First-principles data

| Crystal | Symmetry | Case | Functional | Remark | Result |
|---|---|---|---|---|---|
| Ru(0001) (clean surface) | - | reaction HfCp(NMe2)3 → C11H22HfN3* + H* (by C-H scission; HfCp(NMe2)3 = (cyclopentadienyl)tris(dimethylamido)hafnium) at a full inhibitor layer of isopropanol (bound by iPrOH → C3H7O* + ½ H2; 3.8 per nm²), less one molecule per cell,, simulation cell cross-section 1.57 nm² | r2SCAN+rVV10 | an unconfirmed saddle; the inhibitors move aside, over an unknown barrier | reacting C-H distance at the transition state 1.54 Å; reacting H-Ru distance at the transition state 1.67 Å; reacting C-Ru distance at the transition state 2.41 Å |
| amorphous SiO₂ with 4.1 OH/nm² | - | H2O adsorbed on a full inhibitor layer of butylphosphonic acid (bound by BuPO3H2 + OH* → PC4H10O3* + H2O; 3.4 per nm²), simulation cell cross-section 1.45 nm² | r2SCAN+rVV10 | one patch of a glass that a learned potential made; the slab has a lower form | change in surface dipole moment per simulation cell upon adsorption (positive when its positive end faces outward) 0.03 e Å; zero-point energy correction to the adsorption energy 0.08 eV; harmonic adsorption entropy at 250 °C and 1 bar -146 J/(mol K) |
| amorphous In-Ga-Zn oxide (In:Ga:Zn = 3:1:1) | - | O atom (bonded to 1 In and 3 Zn; 3.80 Å from the defect) at an O vacancy holding one H (charge +1; as H on metal; the missing O was bonded to 2 In and 1 Zn; nearest metals In at 1.8 Å, Zn at 1.9 Å, In at 2.1 Å, In at 3.3 Å and Zn at 3.4 Å) | r2SCAN meta-GGA | not checked against measurements; a learned potential made the glass; includes a lasting rearrangement of the glass; without the cell's charged background, about 0.2 eV higher per unit of positive charge; with the core hole its sign may differ | initial-state O 1s core-level binding energy shift relative to the O average in the defect-free film -0.17 eV; initial-state O 1s core-level binding energy shift relative to the same atom in the defect-free structure -0.02 eV |
| MgCl₂ in its bulk form | R-3m | etch reaction MgCl2(s) + CO(g) → MgCl2(CO)(g) | r2SCAN+rVV10 | - | overall reaction energy per removed atom 2.22 eV |
| O in place of one Pd atom in the top plane of the Pd(100) surface | - | O relaxes off the site | BEEF-vdW on rescaled rev-vdW-DF2 geometries | the same calculation in rev-vdW-DF2 missed its lab check on pure metals | reaction energy for substituting O for Pd, consuming H₂O(g) and releasing H₂(g) and Pd(s) 1.67 eV; seg. energy (ref. like site at depth 3.9 Å, negative favors this site) -1.62 eV |
| tricarbonyl(2,3-dimethylbutadiene)ruthenium adsorbed on bare Mo(110) | - | molecular adsorption, coverage 0.89 nm⁻² | r2SCAN+rVV10 | at best metastable, as a reacted form is lower in r2SCAN+rVV10 | closest bonding distance of adsorbate Ru to surface Mo 2.74 Å; closest bonding distance of adsorbate C to surface Mo 2.17 Å; closest bonding distance of adsorbate O to surface Mo 2.15 Å; largest C-O bond length change upon adsorption 0.197 Å; largest Ru-C bond length change upon adsorption 0.126 Å; largest change in C–C bond distance upon adsorption -0.015 Å |
| H-passivated Si(111) with a single H on every outermost Si atom | - | reaction Si-H* + BCl3 → Si-BCl2* + HCl (ligand exchange on a hydrogen-ended surface), slab area 1.15 nm² per cell | r2SCAN+rVV10 | not checked against measurements | reactant Ead (negative for exothermic adsorption) -0.24 eV; reaction energy from separated reactants to separated products 0.62 eV; E(adsorbed products before desorption) − E(separated reactants) 0.48 eV; E_des of the gas-phase product 0.14 eV |
| charge-compensated Ba-doped tetragonal ZrO₂ (P42/nmc) with Ba on 3.12% of cation sites and vacancies on 1.56% of O sites | - | epitaxial constraint: polar phase (111), biaxial strain -2%, orientation of lowest energy for this phase, 1 SQS, Zr₃₁BaO₆₃ | HSE06 on r2SCAN+rVV10 geometries | not checked against measurements; the tetragonal cell is distorted, and is tetragonal only on average | calculated energy gap (counting any defect levels) 5.6 eV |
| wurtzite GaN with Sc on 16.7% of the cation sites, with the dopants filling adjacent basal planes in turn | - | stress-free, Ga40Sc8N48 cell, single domain | DFT-LDA | the same calculation in r2SCAN+rVV10 missed its lab check | piezoelectric coefficient d33 3.8 pm/V; piezoelectric coefficient d31 -1.8 pm/V; piezoelectric coefficient d15 -5.0 pm/V; d33,f piezo coefficient of a clamped thin film (c-axis direction) 2.58 pm/V |
| (100) surface of Si₀.₅Ge₀.₅ in the 2×1 reconstruction with one Cl at each end of every dimer | - | etch step (*Ge)SiCl3 → *GeCl + SiCl2(g) (SiCl2 leaving; once the site has reacted with 2 HCl), Si–Cl = 2.03/2.03/2.04 Å and Si–Ge = 2.43 Å at the reacting Si before scission of its 2.03 and 2.43 Å bonds, 1.22 nm² supercell | r2SCAN+rVV10 | includes the strain of a crowded layer; one random arrangement of the alloy; so low a frequency is only rough | TS imaginary frequency (lower bound) 139 cm⁻¹ |
| polar Pca2₁ phase of ZrO₂ with 6.25 cat.% Ce | - | biaxially strained (-3%) (001) film, single Zr₃₀Ce₂O₆₄ SQS, coherent polarization reversal through the tetragonal structure | DFT-LDA | not checked against measurements | ferroelectric switching barrier 24.2 meV per formula unit; energy of the switched state relative to the initial state, with the dopant sites unchanged 2.8 meV per formula unit; c-axis spontaneous polarization, half the polarization change on switching 60.6 μC/cm2 |
| gaseous Mo(O)H⁻ | - | anion of: hydridooxomolybdenum | ωB97M-V//ωB97X-D3(BJ) | a ground state's spin is unsure | multiplicity of the most stable spin state 5 |
| ZB gallium arsenide | - | Mn replacing Ga, 1 × 10^20 defects per cm^3, each with charge -1 and 5 unpaired electrons, no phonon scattering by free carriers | PBEsol (partly with r2SCAN force constants) + T-matrix and Boltzmann transport | the same calculation in r2SCAN missed its lab check on dopants that give free carriers; the defect's scattering is probably a little low; leaves out scattering by the defect's spin or reorientation | mean defect scattering rate of 0.5 THz phonons 0.038 ns⁻¹; mean defect scattering rate of 1 THz phonons 0.88 ns⁻¹; mean defect scattering rate of 1.5 THz phonons 13 ns⁻¹; mean defect scattering rate of 2 THz phonons 47 ns⁻¹; mean defect scattering rate of 3 THz phonons 35 ns⁻¹; mean defect scattering rate of 4 THz phonons 3.9 ns⁻¹ |
| Pt(111) with adsorbed NH₃ | - | - | r2SCAN+rVV10//rev-vdW-DF2 | the same calculation in rev-vdW-DF2 missed its lab check | adsorption energy E_ads (negative = bound) -1.36 eV |
| W(110) with its terrace covered by 5.3 Cl per nm² | - | etch step *WCl3 + *Cl → WCl4(g) (the W is an adatom, and takes Cl from the terrace), 1.13 nm^2 surface supercell | rev-vdW-DF2//r2SCAN+rVV10 | not checked against measurements; a structure isn't fully relaxed | ΔEr to the lowest-energy adsorbed product found 0.06 eV |
| SiCl2SiCl3(ads) → SiCl3(ads) + SiCl2(ads) on Si-terminated t-MoSi2(112) | - | - | rev-vdW-DF2 | not checked against measurements | reaction energy for separately adsorbed reactants and products -0.51 eV |
| conversion of H₂O + Si(OH)₃(OHf(OH)₃) to Si(OH)₄ + Hf(OH)₄ in water | - | undissociated species, c = 1 mol/L, pure H2O as implicit solvent only | DLPNO-CCSD(T)/CBS//B3LYP-D4 plus ωB97M-V/SMD solvation | checked against only a few measurements | ΔG at 25 °C 17.6 kJ/mol |
| insertion reaction MoO₂Cl₂ + SiF₂ → MoO₂(SiClF₂)Cl in the gas phase | - | - | transition-state theory with Eckart tunneling on r2SCAN-D4//ωB97X-D3(BJ) | the same calculation in ωB97M-V missed its lab check on rates; a lower saddle may exist; may be far slower at low pressure | log10(k∞/cm³ molecule⁻¹ s⁻¹) at 100 °C -14.4; log10(k∞/cm³ molecule⁻¹ s⁻¹) at 200 °C -14.4; log10(k∞/cm³ molecule⁻¹ s⁻¹) at 300 °C -14.4; log10(k∞/cm³ molecule⁻¹ s⁻¹) at 400 °C -14.4 |
| corundum (alumina) | - | C replacing Al, charge +2, spin 1/2, about C1 symmetry, nucleus: O with 4 Al at 1.88 to 2.04 Å, 2.44 Å from the atom with the most spin | HSE06 hybrid DFT | - | p contribution to the site's PAW-sphere spin magnetisation 0.138 electrons |
| unsupported ultrathin film of rutile-phase TiO₂ (P42/mnm) consisting of 6 cation planes parallel to (100) | - | εxx = εyy = -2%, clean slab | one-shot HSE06 on r2SCAN+rVV10 orbitals and geometries | not checked against measurements; one-shot gaps come out too wide in this compound; the k-mesh can miss a band edge | electron affinity (EA) based on the bulk conduction band edge, averaged over the top and bottom surfaces 4.67 eV |
| the aqueous equilibrium H2S ⇌ HS⁻ + H⁺ | - | ligand, in any protonation state: sulfide | PBE0-D3(BJ)/SMD//B3LYP-D4 with no outer waters and a literature proton hydration energy | the same calculation in ωB97M-V/SMD missed its lab check; the method's mean absolute error on like measurements is 3.8 log units | ionisation constant pKa at 25 °C 15.1 |
| hydrogen–helium neutral-atom pair in isolation | - | lowest state found, referenced to the free atoms | scalar-relativistic CCSD(T) | not checked against measurements | interaction energy ΔE_int at 2 Å 0.092 eV; interaction energy ΔE_int at 2.2 Å 0.045 eV |
| gaseous SnS2 | - | name: tin disulfide | ωB97M-V without VV10//ωB97X-D3(BJ) | - | μ 0.01 D |
| gas-phase reaction NbHCl4 → NbCl4 + H | - | - | a collision-limit estimate on ωB97M-V//PBE0-D3(BJ) | not checked against measurements | log10 of the upper-bound first-order rate constant (s⁻¹) in the high-pressure limit at 200 °C -3.4; log10 of the upper-bound first-order rate constant (s⁻¹) in the high-pressure limit at 300 °C 0.1; log10 of the upper-bound first-order rate constant (s⁻¹) in the high-pressure limit at 400 °C 2.5 |